Simulation summary

Within HSE06, MnV2O4 in Fd-3m is found to have a net moment of 0.43 μB/atom. As measured, it has a saturation moment per atom of 0.293 μB (spinel).
Within vdW-DF3-opt2, Fe<sub>2</sub>Ge<sub>3</sub> in P-4c2 is found to have a net moment of 0.00 μB/atom.
Within OFR2, TiNiSb in F-43m is found to have a net moment of 0.00 μB/atom.
Ni3S4 in Fd-3m was studied in OFR2, where its net moment equals 0.00 μB/atom.
MnP-type iridium monosilicide in Pnma was studied in vdW-DF3-opt2, where its net moment equals 0.00 μB/atom.
trichromium silicide in Pm-3n was studied in SCAN (remark: in its own antiferromagnetic order), where its net moment equals 0.00 μB/atom.
Within HSEsol, β-pyrochlore CsOs<sub>2</sub>O<sub>6</sub> is found to have a net moment of 0.03 μB/atom.
Within PBE+D3, Co3Al2Si3O12 in Ia-3d (remark: D3 may have made this false; in its own antiferromagnetic order) is found to have a net moment of 0.00 μB/atom.
Within revPBE, tetragonal cerium dicarbide is found to have a net moment of 0.00 μB/atom.
L12 FePd<sub>3</sub> was studied in r²SCAN, where its net moment equals 1.11 μB/atom. In the lab, it shows a saturation moment per atom of 1.09 μB (Cu3Au type, 0 K, ordered state).
rutile chromium dioxide was studied in HSEsol, where its net moment equals 0.67 μB/atom. In experiments on it, the saturation moment per atom is 0.67 μB (rutile, 0 K).
Within SCAN, Magnéli phase V<sub>5</sub>O<sub>9</sub> is found to have a net moment of 0.50 μB/atom.
millerite (NiS) in R3m was studied in AM05, where its net moment equals 0.00 μB/atom.
Within revPBE+D3, CsCl-type cobalt aluminide is found to have a net moment of 0.00 μB/atom.
hexagonal manganese arsenide was studied in HSE06+D3, where its net moment equals 1.99 μB/atom. As measured, it has a saturation moment per atom of 1.7 μB (NiAs type).
OsO2 in P42/mnm was studied in r²SCAN0 (remark: in its own antiferromagnetic order), where its net moment equals 0.00 μB/atom.